First-principles data

galena (lead monosulfide), interstitial copper atom
functional: HSE06
distance from the Cu atom to its nearest neighbour, S (charge +1): 2.40 Å